Calculated properties

With r²SCAN, we obtain for B in Si(001) (strain +3%, Δμ_As = −0.06 eV) a surface energy (E$_{surf}$) of 0.589 J m⁻², a clearing chemical potential of -0.896 eV, a mean surface stress τ of 2.00 N/m, a distance to the nearest phase boundary of 0.77 eV and a ΔE$_{seg}$ of 0.0942 eV.